Calculations on the Ba-Co-Cu compound BaCo2Cu (Cm, no. 8) with r2SCAN yield a density of states within about 0.4 eV of the Fermi level of 0.780 states/eV per atom, a spin polarisation near the Fermi level of -49.73 %, a highest zone-centre vibration of the computed cell of 281.8 cm⁻¹ and a largest spin moment on one atom of 1.711 μB.
With PBEsol, we obtain for Hf2Ti3NbN6 (hafnium titanium niobium nitride) (P-3m1, no. 164) a density of states within about 0.4 eV of the Fermi level of 0.403 states/eV per atom, a shear modulus (Hill average) of 173.2 GPa, a Young's modulus (Hill average) of 433.3 GPa, an elastic constant C11 of 499.8 GPa, an elastic constant C12 of 156.2 GPa and an elastic constant C13 of 206.4 GPa.
Calculations on the La-Hf-Sc-Ga compound La3HfSc2Ga6 (Cmmm, no. 65) with BLYP yield a density of states within about 0.4 eV of the Fermi level of 0.710 states/eV per atom.
Calculations on Si5C3Sn2 (Imm2, no. 44) with OFR2 yield a density of states within about 0.4 eV of the Fermi level of 0.267 states/eV per atom.
Calculations on Ga5In3N6As2 (P3m1, no. 156) with r2SCAN yield a density of states within about 0.4 eV of the Fermi level of 0.094 states/eV per atom.
With LDA, we obtain for In2Ge2Ga2TeSe5 (Amm2, no. 38) a density of states within about 0.4 eV of the Fermi level of 0.293 states/eV per atom.
Calculations on the Sc-Ti-W-Zn compound ScTi5W2Zn4 (I4/mmm, no. 139) with r2SCAN yield a density of states within about 0.4 eV of the Fermi level of 0.792 states/eV per atom, a spin polarisation near the Fermi level of -3.67 % and a largest spin moment on one atom of 1.054 μB.
Calculations on Ti2BiAs3 (Fmm2) with PBEsol yield a density of states within about 0.4 eV of the Fermi level of 0.334 states/eV per atom and a highest zone-centre vibration of the computed cell of 325.5 cm⁻¹.